Relaxed structures from a DFT study of these cases:
- a Ga dangling bond (backed by three N) with added F near the interface of Si3N4 on GaN(1-100)
- a Ga dangling bond (backed by three N) near the interface of Si3N4 on GaN(1-100)

They can include metastable forms and reference structures, such as a clean host or a free molecule. Learned potentials proposed many of the starting structures, and made any amorphous part.

A periodic cell (FGa80H17N150Si50, charge +2), relaxed in r2SCAN:
298
Lattice="12.7344 0 0 0 10.3688 0 -0.7444 -0.0573 24.4299" pbc="T T T"
H 7.718 9.915 -0.002
Ga 4.688 2.418 0.467
Ga 10.943 2.448 0.543
Ga 7.789 2.589 0.466
N 4.553 4.463 0.541
N 1.421 9.605 0.609
Ga 1.465 2.525 0.683
N 1.295 4.57 0.686
N 7.692 4.605 0.706
N 10.844 9.693 0.691
N 10.831 4.462 0.75
Ga 1.272 7.69 0.922
Ga 4.561 7.744 0.928
Ga 10.83 7.73 0.943
N 4.74 9.686 0.853
Ga 7.713 7.715 0.974
N 7.772 9.652 0.981
N 9.342 1.95 1.545
Ga 12.536 10.335 1.529
N 3.096 1.926 1.605
N 12.544 1.92 1.56
N 6.255 1.986 1.582
Ga 2.949 5.131 1.591
Ga 3.037 10.336 1.648
Ga 9.355 0.013 1.744
Ga 6.106 5.123 1.702
Ga 12.443 5.14 1.704
N 2.913 7.084 1.74
Ga 6.224 0.05 1.803
Ga 9.278 5.136 1.753
N 6.101 7.059 1.837
N 12.416 7.1 1.847
N 9.281 7.074 1.883
Ga 12.521 2.541 3.446
N 2.967 4.511 3.445
N 12.526 9.717 3.421
Ga 3.023 2.558 3.455
Ga 6.181 2.569 3.464
Ga 9.339 2.556 3.453
N 6.126 4.506 3.519
N 12.492 4.491 3.516
N 2.977 9.694 3.472
N 9.305 4.494 3.555
Ga 2.938 7.732 3.57
Ga 6.126 7.748 3.625
Ga 12.478 7.76 3.625
N 6.166 9.709 3.588
N 9.355 9.713 3.555
Ga 9.309 7.752 3.655
N 1.4 1.93 4.371
N 4.591 1.928 4.414
N 7.761 1.93 4.414
N 10.936 1.925 4.395
Ga 1.37 5.14 4.411
Ga 4.533 5.153 4.438
Ga 1.377 10.347 4.381
Ga 4.553 10.347 4.444
Ga 10.962 10.347 4.425
Ga 10.909 5.142 4.467
Ga 7.716 5.153 4.47
N 1.353 7.097 4.481
N 4.52 7.104 4.496
N 7.709 7.102 4.53
N 10.902 7.097 4.534
Ga 7.761 10.352 4.472
Ga 1.387 2.561 6.237
N 1.376 9.701 6.226
Ga 4.572 2.57 6.265
Ga 7.747 2.567 6.271
Ga 10.934 2.556 6.26
N 1.378 4.512 6.259
N 4.548 4.52 6.277
N 7.721 4.513 6.298
N 10.911 4.504 6.3
Ga 1.363 7.742 6.304
Ga 7.717 7.748 6.344
Ga 10.905 7.741 6.345
Ga 4.537 7.751 6.322
N 4.544 9.705 6.268
N 7.747 9.701 6.284
N 10.95 9.698 6.263
Ga 6.145 -0.015 7.164
N -0.197 1.92 7.188
N 2.972 1.934 7.189
N 6.155 1.939 7.212
N 9.344 1.924 7.196
Ga -0.217 5.139 7.196
Ga 9.311 5.143 7.226
Ga 2.962 5.154 7.207
Ga 6.134 5.16 7.224
N 2.946 7.107 7.229
N 9.304 7.095 7.247
N 12.508 7.094 7.223
Ga -0.193 10.336 7.176
Ga 2.953 10.348 7.168
Ga 9.347 10.341 7.16
N 6.124 7.113 7.251
Ga -0.192 2.546 9.042
Ga 2.982 2.587 9.032
Ga 9.339 2.561 9.045
N -0.213 4.494 9.037
Ga -0.246 7.731 9.041
Ga 2.949 7.753 9.049
N -0.182 9.689 9.019
N 2.968 9.708 9.002
N 6.146 9.723 8.979
N 9.332 9.682 8.972
Ga 6.16 2.593 9.063
N 2.979 4.534 9.06
N 6.141 4.536 9.065
N 9.293 4.506 9.072
Ga 9.28 7.728 9.071
Ga 6.128 7.77 9.077
Ga 4.566 0.033 9.872
Ga 7.748 -0.013 9.863
N 10.885 7.055 9.946
Ga 10.918 10.316 9.855
N 1.415 1.916 10
N 7.758 1.948 9.998
N 10.948 1.895 9.97
N 4.552 1.991 10.011
Ga 1.372 5.136 9.962
Ga 10.91 5.1 9.95
Ga 4.572 5.176 10.015
Ga 7.705 5.156 10.038
N 1.34 7.095 9.96
N 4.53 7.127 9.99
N 7.696 7.107 10.049
Ga 1.415 10.332 9.952
N 10.93 9.623 11.643
N 7.751 9.683 11.636
Ga 10.82 7.671 11.748
N 4.611 9.777 11.65
Ga 1.459 2.545 11.838
Ga 10.965 2.481 11.826
N 10.915 4.424 11.774
N 1.386 4.492 11.801
Ga 1.289 7.73 11.759
Ga 4.485 7.82 11.783
N 1.458 9.685 11.831
Ga 7.792 2.601 11.855
Ga 4.566 2.673 11.865
N 4.602 4.62 11.888
N 7.655 4.556 11.907
Ga 7.64 7.762 11.892
Ga 6.22 0.055 12.541
Ga -0.211 10.308 12.507
Ga 9.343 10.173 12.593
N 6.171 1.973 12.653
Ga -0.239 5.042 12.73
N -0.352 7.054 12.705
N 2.845 7.108 12.718
N 9.38 1.746 12.781
N -0.096 1.83 12.769
Ga 9.326 4.955 12.785
Ga 2.94 5.171 12.771
N 9.299 6.938 12.822
Ga 3.149 10.337 12.782
N 6.004 7.369 12.948
N 3.031 1.928 12.977
Ga 6.116 5.291 13.04
H 6.163 2.156 13.659
F 11.774 9.434 14.015
Si 2.69 7.978 14.248
N 3.857 9.164 14.167
N 8.952 9.207 14.189
Si -0.348 7.721 14.321
N 9.255 3.883 14.369
N -0.225 4.069 14.356
N 3.154 4.345 14.423
Si 5.462 8.549 14.363
N 6.374 9.972 14.373
Si 9.627 2.192 14.505
Si -0.113 2.371 14.487
Si 9.166 7.547 14.468
Si 2.916 2.656 14.64
N 1.128 8.529 14.675
N 6.007 4.987 14.995
N 11.163 1.887 15.129
Si 7.872 10.061 15.179
N 10.767 7.718 15.277
N 1.409 2.143 15.396
N 0.139 6.414 15.373
Si 4.466 4.411 15.525
N 8.385 6.311 15.501
N 8.596 1.231 15.62
N 2.855 7.068 15.678
H 10.682 8.644 15.701
N 4.281 2.64 15.794
Si -0.369 4.891 15.826
N 5.566 7.573 15.77
Si 9.147 4.67 15.851
Si 6.723 6.283 16.044
H 10.854 7.045 16.035
Si 1.264 7.434 16.085
H 7.306 3.503 16.49
N 10.755 4.913 16.48
N 7.726 9.038 16.53
Si 4.173 7.094 16.689
H 6.76 8.741 16.658
N 2.239 0.101 16.896
N 8.243 3.546 16.895
N 4.263 5.354 16.997
Si 1.624 1.742 17.121
H 1.602 4.877 17.069
N 0.637 4.579 17.206
Si 8.666 1.87 17.29
Si 4.433 2.229 17.456
N 0.807 7.997 17.579
H 9.921 9.763 17.598
Si 1.051 9.701 17.844
N 6.605 6.243 17.909
N 4.792 0.593 18.023
Si 8.541 9.456 17.95
N 12.062 9.931 17.952
N 2.852 2.518 18.119
Si 10.849 5.352 18.113
N 3.835 8.085 18.073
Si 3.443 9.834 18.097
N 0.242 2.019 18.241
N 5.628 3.28 18.235
N 7.744 0.653 18.29
N 10.101 2.11 18.28
Si 5.366 5.08 18.264
N 10.906 7.041 18.32
Si 12.101 8.198 18.493
Si 11.517 1.053 18.676
Si 0.371 3.725 18.675
H 2.325 6.195 18.879
Si 6.213 0.264 19.026
N 9.325 5.132 18.967
N 8.455 8.07 18.959
N 11.575 4.224 19.21
N 2.099 9.845 19.235
Si 6.853 7.499 19.279
Si 9.96 3.521 19.406
Si 9.534 6.842 19.401
Si 3.423 6.997 19.417
N 6.032 8.995 19.404
N 4.75 5.84 19.727
Si 2.763 2.889 19.829
Si 5.813 2.757 19.898
N 1.569 4.175 19.882
H 7.497 4.369 19.903
N -0.134 8.351 20.102
H 5.346 8.931 20.154
N 11.072 0.473 20.357
N 6.037 1.167 20.504
N 4.317 3.252 20.478
Si 1.495 8.937 20.523
N 6.952 3.844 20.591
N 2.83 7.827 20.822
N 9.458 2.842 20.933
H -0.623 3.315 20.89
N 2.144 1.824 21.007
N 9.97 6.883 21.017
N 6.884 7.218 21.005
Si 4.789 4.773 21.123
H 10.681 6.176 21.23
Si 11.88 9.505 21.175
H 7.013 6.261 21.298
H 2.844 1.214 21.415
Si 1.728 4.988 21.428
N -0.61 2.509 21.507
Si 10.612 1.711 21.559
N 0.703 9.804 21.806
Si 8.025 3.239 21.885
N 3.327 5.092 21.904
Si 0.968 2.302 22.147
Si 5.897 1.009 22.3
H 11.539 3.949 22.422
N 1.199 6.388 22.367
Si 9.777 7.83 22.392
Si 6.937 8.269 22.443
Si 2.625 7.499 22.522
N 10.981 9.058 22.531
N 1.13 3.931 22.604
N 8.513 9.04 22.636
N 5.572 4.849 22.696
N 5.739 9.587 22.664
N 11.431 4.873 22.838
N 7.124 2.105 22.907
N 8.44 4.612 22.855
N 2.688 9.199 23.108
N 10.153 1.326 23.192
N 4.43 1.264 23.295
Si 0.303 5.221 23.442
Si 4.063 5.27 23.45
Si 9.835 10.025 23.391
Si 1.212 10.09 23.395
Si 6.989 5.331 23.537
Si 4.193 9.933 23.538
N 1.033 1.402 23.568
Si 9.937 5.164 23.587
N 6.891 7.032 23.65
N 9.88 6.828 23.741
N 3.74 6.912 23.663
H -0.019 6.776 24.097

A periodic cell (FGa80H17N150Si50), relaxed in HSE06:
298
Lattice="12.7344 0 0 0 10.3688 0 -0.7444 -0.0573 24.4299" pbc="T T T"
Ga 4.686 2.422 0.452
Ga 10.941 2.441 0.525
Ga 7.787 2.595 0.451
N 4.56 4.471 0.53
N 1.428 9.61 0.617
Ga 1.467 2.53 0.659
N 1.295 4.578 0.698
N 7.693 4.61 0.702
N 10.846 9.693 0.689
N 10.829 4.459 0.752
Ga 1.28 7.688 0.91
Ga 10.837 7.728 0.93
Ga 4.554 7.751 0.93
N 4.735 9.692 0.855
Ga 7.714 7.713 0.963
N 7.769 9.652 0.978
N 9.339 1.952 1.542
Ga 12.542 10.338 1.516
N 3.096 1.933 1.599
N 12.544 1.923 1.555
N 6.255 1.992 1.58
Ga 2.954 5.137 1.577
Ga 3.031 10.342 1.635
Ga 9.356 0.013 1.732
Ga 6.105 5.13 1.686
Ga 9.28 5.14 1.739
Ga 12.444 5.147 1.692
Ga 6.221 0.056 1.79
N 2.915 7.088 1.754
N 6.103 7.066 1.838
N 12.417 7.105 1.848
N 9.284 7.079 1.878
Ga 12.522 2.545 3.433
Ga 3.023 2.564 3.445
Ga 9.339 2.56 3.443
N 2.97 4.518 3.443
N 12.527 9.723 3.42
Ga 6.181 2.575 3.455
N 6.128 4.514 3.512
N 9.306 4.5 3.549
N 12.492 4.497 3.513
N 2.977 9.703 3.471
Ga 2.938 7.739 3.569
Ga 6.129 7.754 3.619
Ga 9.312 7.755 3.647
Ga 12.479 7.764 3.619
N 6.167 9.718 3.584
N 9.356 9.719 3.55
N 1.399 1.937 4.369
N 4.591 1.936 4.411
N 7.761 1.938 4.411
N 10.937 1.932 4.392
Ga 1.371 5.144 4.404
Ga 4.535 5.159 4.432
Ga 1.377 10.352 4.377
Ga 4.553 10.353 4.438
Ga 10.963 10.352 4.419
Ga 7.762 -0.011 4.466
Ga 10.91 5.147 4.461
Ga 7.717 5.158 4.463
N 1.353 7.104 4.483
N 4.523 7.112 4.496
N 7.712 7.109 4.528
N 10.903 7.103 4.533
Ga 1.386 2.566 6.234
N 1.377 9.708 6.225
Ga 4.572 2.576 6.262
Ga 7.749 2.572 6.268
Ga 10.935 2.56 6.256
N 1.38 4.518 6.256
N 4.55 4.527 6.274
N 7.723 4.52 6.294
N 10.912 4.51 6.297
Ga 1.363 7.746 6.304
Ga 10.907 7.745 6.344
Ga 4.539 7.756 6.319
Ga 7.72 7.753 6.342
N 4.545 9.713 6.265
N 7.75 9.709 6.28
N 10.951 9.705 6.26
Ga 2.953 -0.016 7.169
Ga 6.147 -0.009 7.162
N -0.197 1.926 7.187
N 2.972 1.94 7.187
N 6.156 1.946 7.209
N 9.346 1.93 7.194
Ga -0.215 5.142 7.197
Ga 9.313 5.147 7.228
Ga 2.963 5.159 7.207
Ga 6.136 5.165 7.225
N 2.948 7.113 7.226
N 6.125 7.119 7.245
N 9.306 7.101 7.245
N 12.51 7.099 7.222
Ga -0.193 10.339 7.179
Ga 9.35 10.344 7.163
Ga -0.191 2.546 9.048
Ga 2.981 2.59 9.036
Ga 9.343 2.563 9.049
N -0.211 4.496 9.035
Ga -0.244 7.731 9.047
N -0.18 9.692 9.017
N 2.968 9.714 9
N 6.148 9.729 8.972
N 9.337 9.686 8.972
Ga 6.161 2.597 9.066
N 2.979 4.538 9.057
N 6.143 4.54 9.064
N 9.295 4.509 9.069
Ga 9.282 7.729 9.077
Ga 2.95 7.755 9.051
Ga 6.129 7.772 9.076
Ga 4.569 0.036 9.872
Ga 7.751 -0.012 9.867
N 10.888 7.058 9.943
Ga 10.924 10.308 9.873
N 1.415 1.917 10.001
N 10.949 1.893 9.972
N 4.552 1.995 10.009
N 7.761 1.951 9.995
Ga 1.373 5.138 9.971
Ga 10.912 5.103 9.958
Ga 4.573 5.179 10.019
Ga 7.708 5.16 10.048
N 1.347 7.099 9.956
N 4.532 7.132 9.986
N 7.691 7.111 10.036
Ga 1.412 10.33 9.963
N 10.941 9.611 11.649
N 7.755 9.688 11.629
N 4.616 9.782 11.643
Ga 1.457 2.541 11.848
Ga 10.967 2.482 11.833
N 10.914 4.421 11.769
N 1.388 4.484 11.801
Ga 1.288 7.725 11.771
Ga 10.825 7.651 11.768
Ga 4.485 7.825 11.79
N 1.457 9.689 11.83
Ga 7.796 2.598 11.861
Ga 4.565 2.672 11.876
N 7.658 4.548 11.91
N 4.604 4.618 11.885
Ga 7.651 7.764 11.898
Ga 6.228 0.044 12.548
N 6.172 1.966 12.649
Ga 9.354 10.147 12.611
Ga -0.21 10.28 12.564
N -0.319 7.031 12.675
N 2.856 7.102 12.707
N 9.384 1.737 12.786
N -0.098 1.828 12.775
Ga -0.239 5.03 12.751
Ga 9.33 4.966 12.797
Ga 2.941 5.169 12.772
N 9.257 6.946 12.765
Ga 3.15 10.335 12.779
N 6.002 7.37 12.936
N 3.029 1.928 12.985
Ga 6.117 5.3 13.046
H 6.165 2.144 13.653
N 3.86 9.157 14.138
F 11.771 9.504 14.06
Si 2.686 7.977 14.239
N 8.947 9.184 14.18
Si -0.37 7.607 14.344
N 9.312 3.873 14.373
N -0.294 4.053 14.359
N 3.163 4.343 14.419
Si 5.468 8.548 14.357
N 6.376 9.97 14.375
Si 9.59 2.184 14.509
Si -0.1 2.393 14.483
Si 9.249 7.532 14.462
N 1.108 8.493 14.637
Si 2.909 2.663 14.658
N 6.002 4.99 14.989
N 10.811 7.432 15.04
N 11.177 1.753 15.109
Si 7.889 10.033 15.179
N 1.402 2.148 15.407
N 0.245 6.356 15.396
H 11.187 0.829 15.522
Si 4.466 4.421 15.532
N 8.392 6.29 15.483
N 8.597 1.218 15.623
N 2.883 7.119 15.688
N 4.264 2.653 15.814
Si -0.356 4.873 15.84
N 5.579 7.572 15.758
Si 9.173 4.672 15.858
H 10.867 6.905 15.894
Si 6.744 6.287 16.036
Si 1.28 7.454 16.084
H 7.322 3.511 16.476
N 10.775 4.86 16.514
N 7.718 9.03 16.535
Si 4.196 7.112 16.695
H 6.748 8.76 16.664
N 2.233 0.115 16.911
N 8.255 3.545 16.883
N 4.268 5.369 16.994
Si 1.621 1.755 17.149
H 1.578 4.902 17.128
N 0.635 4.54 17.233
Si 8.656 1.869 17.293
Si 4.418 2.243 17.479
N 0.805 8.024 17.571
H 9.917 9.774 17.606
N 6.607 6.253 17.898
Si 8.537 9.457 17.947
Si 1.044 9.719 17.863
N 12.052 9.951 17.945
N 4.781 0.606 18.038
N 2.844 2.529 18.145
Si 10.866 5.336 18.129
N 3.844 8.1 18.079
Si 3.432 9.846 18.108
N 5.621 3.289 18.241
N 7.738 0.657 18.293
N 0.238 2.009 18.264
N 10.101 2.108 18.277
Si 5.372 5.088 18.258
N 10.914 7.025 18.33
Si 12.085 8.211 18.462
Si 11.505 1.05 18.706
Si 0.371 3.711 18.715
H 2.34 6.19 18.857
Si 6.212 0.276 19.024
N 9.334 5.125 18.975
N 8.459 8.067 18.961
N 11.573 4.21 19.239
N 2.095 9.849 19.246
Si 6.856 7.506 19.273
Si 9.959 3.512 19.407
Si 9.538 6.833 19.394
Si 3.422 6.999 19.411
N 6.041 9.005 19.399
N 4.767 5.855 19.712
Si 5.793 2.77 19.908
Si 2.753 2.893 19.864
N 1.566 4.178 19.915
H 7.505 4.352 19.896
N -0.146 8.373 20.074
H 5.346 8.933 20.136
N 11.053 0.464 20.361
N 6.023 1.176 20.509
N 4.311 3.269 20.504
Si 1.482 8.924 20.52
N 6.952 3.844 20.59
N 2.817 7.827 20.812
N 9.444 2.826 20.929
H 12.068 3.345 20.944
N 2.102 1.82 21.001
N 9.963 6.879 21.017
N 6.878 7.23 21.003
Si 4.78 4.799 21.114
H 10.674 6.175 21.228
Si 11.873 9.508 21.163
H 6.981 6.271 21.293
H 2.748 1.136 21.365
Si 1.748 4.981 21.467
Si 10.616 1.709 21.555
N -0.646 2.542 21.562
N 0.692 9.774 21.811
Si 8.02 3.234 21.878
N 3.35 5.217 21.88
Si 0.948 2.323 22.152
Si 5.888 1.012 22.299
N 1.161 6.387 22.364
Si 9.774 7.826 22.388
Si 6.935 8.267 22.442
H 11.565 3.912 22.466
Si 2.62 7.445 22.501
N 10.969 9.059 22.523
N 8.509 9.032 22.649
N 1.211 3.918 22.663
N 5.578 4.85 22.687
N 5.741 9.59 22.672
N 7.115 2.106 22.909
N 8.446 4.601 22.86
N 11.451 4.852 22.866
N 2.687 9.18 23.105
N 10.132 1.32 23.194
N 4.431 1.255 23.305
Si 0.329 5.196 23.429
Si 4.072 5.294 23.433
Si 9.83 10.02 23.382
Si 1.216 10.078 23.383
Si 6.993 5.333 23.524
Si 4.184 9.922 23.531
N 1.019 1.387 23.562
Si 9.95 5.159 23.581
N 6.891 7.03 23.647
N 9.885 6.821 23.736
N 3.742 6.925 23.681
H 0.006 6.817 24.084
H 6.966 9.848 24.423

A periodic cell (FGa80H17N150Si50, charge +2), relaxed in HSE06:
298
Lattice="12.7344 0 0 0 10.3688 0 -0.7444 -0.0573 24.4299" pbc="T T T"
H 7.715 9.896 0.002
Ga 4.685 2.417 0.451
Ga 10.943 2.436 0.529
Ga 7.787 2.585 0.455
N 4.558 4.465 0.521
N 1.431 9.608 0.612
Ga 1.467 2.527 0.657
N 10.831 4.45 0.749
N 1.297 4.572 0.686
N 7.692 4.597 0.702
N 10.848 9.688 0.691
Ga 1.283 7.685 0.908
Ga 4.556 7.742 0.927
Ga 10.838 7.722 0.937
N 4.735 9.683 0.853
Ga 7.716 7.703 0.978
N 7.772 9.641 0.987
N 9.341 1.941 1.543
Ga 12.545 10.332 1.514
N 3.096 1.924 1.596
N 12.547 1.915 1.555
N 6.254 1.98 1.578
Ga 2.954 5.129 1.569
Ga 3.035 10.333 1.634
Ga 9.358 0.003 1.736
Ga 6.103 5.118 1.682
Ga 9.282 5.128 1.737
Ga 12.448 5.138 1.685
Ga 6.222 0.043 1.79
N 2.916 7.08 1.75
N 6.1 7.052 1.841
N 12.422 7.097 1.845
N 9.288 7.065 1.884
Ga 9.346 2.546 3.439
Ga 12.53 2.533 3.429
Ga 3.03 2.551 3.439
N 2.977 4.504 3.437
N 12.537 9.711 3.422
Ga 6.188 2.559 3.45
N 6.133 4.498 3.509
N 9.313 4.484 3.548
N 12.5 4.485 3.509
N 2.988 9.69 3.473
Ga 2.945 7.725 3.563
Ga 6.132 7.738 3.618
Ga 9.319 7.74 3.647
Ga 12.488 7.751 3.614
N 6.174 9.701 3.587
N 9.365 9.704 3.556
N 1.408 1.924 4.37
N 4.598 1.919 4.412
N 7.768 1.92 4.412
N 10.945 1.917 4.392
Ga 1.379 5.131 4.394
Ga 4.541 5.142 4.422
Ga 1.389 10.339 4.371
Ga 4.563 10.337 4.436
Ga 10.974 10.338 4.412
Ga 7.722 5.14 4.453
Ga 10.919 5.131 4.45
N 1.361 7.089 4.482
N 4.527 7.095 4.497
N 7.717 7.09 4.527
N 10.913 7.087 4.532
Ga 7.769 10.34 4.463
Ga 10.948 2.544 6.246
Ga 1.402 2.551 6.224
N 1.397 9.693 6.228
Ga 4.585 2.556 6.254
Ga 7.76 2.55 6.26
N 1.392 4.503 6.255
N 4.56 4.506 6.273
N 7.732 4.497 6.292
N 10.925 4.493 6.295
Ga 1.378 7.732 6.294
Ga 4.548 7.737 6.311
Ga 7.729 7.732 6.33
Ga 10.921 7.729 6.332
N 4.567 9.693 6.273
N 7.765 9.687 6.287
N 10.969 9.688 6.263
N -0.183 1.912 7.188
N 2.987 1.923 7.192
N 6.17 1.92 7.215
N 9.359 1.909 7.197
Ga -0.202 5.129 7.18
Ga 2.975 5.141 7.195
Ga 6.146 5.138 7.209
Ga 9.323 5.123 7.207
N -0.212 7.085 7.223
N 2.959 7.096 7.231
N 6.136 7.094 7.243
N 9.319 7.077 7.237
Ga -0.173 10.328 7.163
Ga 2.977 10.337 7.161
Ga 6.167 10.335 7.166
Ga 9.367 10.325 7.151
Ga -0.168 2.542 9.029
Ga 9.357 2.537 9.036
Ga 3.005 2.576 9.027
N -0.196 4.49 9.033
Ga -0.221 7.726 9.029
Ga 2.967 7.739 9.042
Ga 9.297 7.706 9.046
N -0.148 9.685 9.019
N 3.006 9.697 9.006
N 6.185 9.699 8.997
N 9.37 9.662 8.977
Ga 6.175 2.563 9.058
N 2.992 4.523 9.059
N 6.153 4.506 9.059
N 9.308 4.482 9.066
Ga 6.136 7.741 9.056
Ga 10.957 10.303 9.845
Ga 4.601 0.011 9.88
Ga 10.924 5.087 9.929
N 10.898 7.044 9.933
Ga 1.455 10.334 9.935
Ga 7.793 10.317 9.87
N 1.433 1.919 10.005
N 7.781 1.906 10.007
N 10.972 1.883 9.974
N 4.572 1.966 10.021
Ga 1.389 5.139 9.953
Ga 4.587 5.148 10.007
Ga 7.716 5.113 10.02
N 1.356 7.101 9.969
N 4.547 7.104 9.99
N 7.709 7.069 10.02
Ga 10.836 7.651 11.719
N 7.849 9.62 11.671
N 11.012 9.612 11.654
N 4.674 9.747 11.666
Ga 11.002 2.497 11.809
Ga 1.49 2.578 11.831
N 10.933 4.432 11.765
N 1.393 4.522 11.799
Ga 7.631 7.695 11.835
Ga 1.31 7.752 11.764
Ga 4.499 7.791 11.779
N 1.513 9.707 11.824
Ga 7.798 2.546 11.851
Ga 4.586 2.635 11.876
N 7.653 4.491 11.895
N 4.613 4.583 11.883
Ga -0.126 0.026 12.472
Ga 6.291 -0.004 12.545
Ga 9.442 10.146 12.572
N 6.193 1.906 12.681
Ga -0.228 5.088 12.735
N -0.355 7.12 12.709
N 2.865 7.111 12.718
N 9.425 1.7 12.798
N -0.075 1.919 12.782
Ga 9.326 4.857 12.757
Ga 2.958 5.166 12.765
N 9.26 6.849 12.771
Ga 3.203 10.319 12.792
N 6.029 7.297 12.928
N 3.045 1.909 12.983
Ga 6.112 5.227 13.04
H 6.193 2.112 13.68
F 11.927 9.685 14.065
N 3.94 9.126 14.177
Si -0.413 7.904 14.277
Si 2.717 7.968 14.258
Si 5.532 8.451 14.344
N 9.289 9.033 14.312
N 6.647 9.744 14.301
N 9.274 3.819 14.369
N -0.252 4.197 14.381
N 3.157 4.329 14.407
Si 9.049 7.264 14.421
Si 9.629 2.15 14.514
Si -0.068 2.512 14.498
Si 2.913 2.649 14.647
N 1.15 8.535 14.618
N 10.443 8.181 14.934
N 5.982 4.931 14.986
N 11.222 1.842 15.12
Si 8.024 9.96 15.263
N 1.401 2.19 15.403
Si 4.444 4.381 15.53
N 8.315 6.178 15.492
N -0.219 6.68 15.473
N 8.703 1.128 15.647
H 11.292 1.025 15.709
N 2.758 7.029 15.68
N 4.261 2.621 15.8
Si 12.248 5.041 15.829
N 5.538 7.517 15.765
Si 9.113 4.561 15.878
H 10.487 8.357 15.94
Si 6.648 6.198 16.077
Si 1.165 7.501 16.066
N 10.675 4.867 16.503
H 7.24 3.442 16.583
H 6.858 8.624 16.632
N 7.831 8.917 16.558
Si 4.105 7.075 16.684
N 2.204 0.123 16.899
N 8.208 3.452 16.892
H 1.523 4.977 17.048
N 4.249 5.343 16.983
Si 1.609 1.768 17.142
N 0.554 4.701 17.188
Si 8.66 1.809 17.34
Si 4.401 2.229 17.475
N 0.788 8.041 17.585
H 9.911 9.734 17.736
N 6.595 6.199 17.892
Si 1.028 9.734 17.875
N 12.033 9.972 17.931
N 4.762 0.593 18.02
N 3.797 8.09 18.043
Si 8.522 9.407 18.037
N 2.829 2.547 18.122
Si 10.794 5.374 18.114
Si 3.411 9.842 18.094
N 0.217 2.067 18.22
N 5.61 3.272 18.225
N 7.702 0.597 18.279
N 10.089 2.102 18.291
Si 5.344 5.062 18.265
N 10.85 7.067 18.315
Si 12.063 8.216 18.482
Si 11.51 1.071 18.724
Si 0.344 3.785 18.664
H 2.355 6.168 18.856
Si 6.165 0.247 19.037
N 9.285 5.132 18.978
N 8.389 8.034 19.028
N 11.54 4.25 19.196
N 2.086 9.866 19.242
Si 6.78 7.461 19.321
Si 9.945 3.53 19.417
Si 9.501 6.828 19.439
Si 3.411 7.008 19.412
N 5.972 8.975 19.403
N 4.79 5.886 19.71
Si 2.724 2.915 19.845
Si 5.777 2.76 19.905
N 1.542 4.208 19.877
H 7.486 4.352 19.899
N -0.151 8.382 20.076
H 5.323 8.927 20.186
N 11.051 0.467 20.36
N 5.997 1.165 20.502
N 4.293 3.288 20.465
Si 1.48 8.94 20.524
N 6.935 3.833 20.585
N 2.815 7.841 20.803
N 9.435 2.831 20.926
H 12.062 3.373 20.946
N 2.095 1.838 20.985
N 9.981 6.876 21.034
N 6.852 7.217 21.043
Si 4.775 4.798 21.113
H 10.701 6.18 21.246
Si 11.866 9.512 21.174
H 2.777 1.204 21.378
Si 1.734 5.001 21.449
H 6.793 6.265 21.359
N -0.65 2.548 21.531
Si 10.611 1.717 21.558
N 0.688 9.787 21.807
Si 8.009 3.234 21.882
N 3.341 5.219 21.862
Si 0.939 2.333 22.142
Si 5.881 1.005 22.309
N 1.153 6.403 22.349
Si 9.772 7.823 22.404
H 11.559 3.918 22.467
Si 2.613 7.455 22.5
Si 6.931 8.265 22.471
N 10.965 9.059 22.527
N 1.196 3.934 22.637
N 5.572 4.854 22.68
N 8.506 9.028 22.655
N 5.739 9.59 22.68
N 7.109 2.101 22.904
N 8.44 4.598 22.859
N 11.444 4.859 22.857
N 2.683 9.185 23.097
N 10.132 1.322 23.191
N 4.421 1.255 23.299
Si 0.323 5.206 23.422
Si 4.06 5.293 23.425
Si 9.828 10.021 23.388
Si 1.214 10.087 23.382
Si 6.99 5.328 23.531
Si 4.179 9.921 23.533
N 1.015 1.398 23.551
Si 9.945 5.155 23.582
N 9.879 6.816 23.745
N 3.733 6.923 23.674
N 6.883 7.023 23.664
H 0.003 6.806 24.084
